DFT results

Q: What does HSE06 + one-dimensional multiphonon theory give for As on N's site next to interstitial N in wurtzite GaN (space group P63mc) (net spin 0 μB at charge +1 and 1 μB at charge 0, in a metastable form at charge +1) (remark: the pair isn't bound at some charges; other routes probably dominate; such values missed their lab check badly, and real capture can be far faster)?
A: The σ_n (direct multiphonon, 300 K, q = +1) is 3.4e-22 cm², the σ_n (direct multiphonon, 150 K, q = +1) is 1.5e-22 cm², the σ_n (direct multiphonon, 450 K, q = +1) is 1.3e-21 cm², the electron trapping coefficient at room temperature via direct multiphonon emission, trap charge state +1 prior to capture is 8.9e-15 cm³/s, the apparent activation energy for thermally activated electron capture, from σ_n(T) near 300 K, capture at charge +1 is 0.07 eV and the σ_p(T = 300 K) for direct multiphonon capture of a hole at a defect of charge 0 is 1.4e-20 cm².